crystal & symmetry & functional & average volume per atom [Å3/atom] \\
\hline
Sr2P2S6 & R-3 & r2SCAN+rVV10 & 24 \\
Ga5P3Se3 & Pmm2 & r2SCAN+rVV10 & 22 \\
W7Zr & P4/mmm & optB86b-vdW & 16 \\
defect chalcopyrite Ga2ZnS4 & - & r2SCAN+rVV10 & 21 \\